Computed values

Within harmonic transition-state theory on optB88-vdW//rev-vdW-DF2, CHCCC(a) → CCCC(a) + H(a) on RuAl(110)-Al/Ru (remark: the same calculation in rev-vdW-DF2 missed its lab check on barriers) is found to have a base-10 logarithm of the forward reaction rate constant in s⁻¹ at 200 °C of 7.1, a base-10 logarithm of the forward reaction rate constant in s⁻¹ at 300 °C of 8.2, a base-10 logarithm of the forward reaction rate constant in s⁻¹ at 400 °C of 9.0 and a log10 of the backward rate constant in site⁻¹ s⁻¹ at 300 °C and unit coverages of 7.1. the splitting of adsorbed Ta(CH3)2(NH3)Cl2 into adsorbed Ta(CH3)2(NH2)Cl2 and one hydrogen adatom on the nitrogen-terminated (10-11) plane of epsilon-phase TaN was studied in rev-vdW-DF2 (remark: this method puts whole depositions too far uphill; a bond is so stretched that an adsorbate may be little more than its pieces), where its surface reaction energy ΔE, each adsorbate in its own cell equals -1.37 eV.